Simulation summary

According to r2SCAN+rVV10, the band of the La-O stretch of OH bonded to La (one mode per cell) at the reacting site before the step La-O-H* + HfCl4 → La-O-HfCl3* + HCl (earlier: LaCp3 binds at O-H and loses Cp as CpH, then H2O replaces the grafted group's Cp with OH, releasing CpH (twice)) on α-cristobalite SiO2(101) with 4.9 single silanols per nm² (1.6 nm² cell) (remark: other bonds also changed, which the equation doesn't show) has an avg. bond length (stretching bonds) of 2.141 Å and a Cartesian IFC between the bonded atoms in the bond direction of 14.2 eV/Å².